Calculated properties

When CdZn7S6Te2 in P3m1 is calculated with Stillinger-Weber (force field), the volume is 22.7 Å³/atom.